Compound	Space group	Theory	Result
Li3BaCuTe3(102) surface	No. 25	r2SCAN+rVV10	surface energy 0.40 J/m2
Cu3SiO3	No. 1	r²SCAN	largest atomic moment 0.60 μB; magnetisation 0.01 T; size of the spin polarisation at Fermi level 12 %; lead of parallel spins over the best other order -54 meV per magnetic atom